Ga$_2$MgGeN$_4$ (I-42m, no. 121) by r²SCAN => ρ 5.27 g/cc, energy relative to the most stable decomposition products 24 meV per atom, atomisation energy per atom 4.47 eV/atom
Mn2In2O7 (Fd-3m) by r²SCAN => ρ 6.53 g/cc, energy relative to the most stable decomposition products -15 meV per atom, atomisation energy per atom 4.78 eV/atom
Al$_2$Cu$_4$Li$_3$ (P-3m1, no. 164) by r²SCAN => ρ 4.78 g/cc, energy relative to the most stable decomposition products 10 meV per atom, atomisation energy per atom 3.23 eV/atom, DOS at E$_F$ 0.29 per eV per atom
GaCdNd (P-62m, no. 189) by r²SCAN => ρ 7.65 g/cc, energy relative to the most stable decomposition products 0 meV per atom, DOS at E$_F$ 0.13 per eV per atom
AgTaS2 (P63/mmc) by r2SCAN+rVV10 => ρ 7.86 g/cc, energy relative to the most stable decomposition products 18 meV per atom, atomisation energy per atom 5.32 eV/atom, DOS at E$_F$ 0.14 per eV per atom
stillwellite-type barium borophosphate by r²SCAN => ρ 4.19 g/cc, energy relative to the most stable decomposition products -21 meV per atom, atomisation energy per atom 6.11 eV/atom
ScAgIn2 (P4/mmm) by r²SCAN => ρ 7.56 g/cc, energy relative to the most stable decomposition products 29 meV per atom, atomisation energy per atom 3.28 eV/atom, DOS at E$_F$ 0.56 per eV per atom
NiAs-type AlP (P63/mmc) by r²SCAN => ρ 3.01 g/cc, energy relative to the most stable decomposition products 309 meV per atom, atomisation energy per atom 3.92 eV/atom, DOS at E$_F$ 0.10 per eV per atom [experimental value: AlP (F-43m): cohesive energy = 4.26 eV per atom; AlP (cubic, F-43m): density = 2.4 g/cm³ (300 K)]
PbTlPS$_4$ (Pnma, no. 62) by r2SCAN+rVV10 => ρ 5.42 g/cc, energy relative to the most stable decomposition products -24 meV per atom, atomisation energy per atom 3.60 eV/atom [experimental value: density = 5.405 g/cm³ (orthorhombic, X-ray density)]
HgAg$_2$GeTe$_4$ (I-4, no. 82) by r²SCAN => ρ 6.42 g/cc, energy relative to the most stable decomposition products -10 meV per atom, atomisation energy per atom 2.52 eV/atom
AlHg$_2$AgS$_4$ (I-4, no. 82) by r2SCAN+rVV10 => ρ 5.95 g/cc, atomisation energy per atom 3.13 eV/atom
V$_2$Si$_2$O$_7$ (Fd-3m, no. 227) by r2SCAN+rVV10 => ρ 4.76 g/cc, energy relative to the most stable decomposition products 58 meV per atom, atomisation energy per atom 6.42 eV/atom